PBEsol gives the band of the Si-O stretch of OH bonded to Si (mixed with the rock of CH3 bonded to C; motion of the slab's own bonds; the higher in wavenumber of 2 such; 2 modes per cell) at the reacting site after the step O-SiMe3* + ZnEt2 → O-ZnEt* + SiMe3Et (earlier: SiMe3(NMe2) binds at O-H and loses NMe2 as HNMe2) on α-cristobalite SiO2(101) with 4.9 single silanols per nm² (1.6 nm² cell) (remark: not checked against measurements; the product may have lower forms) an out-of-plane IR intensity per cell of 26 km/mol.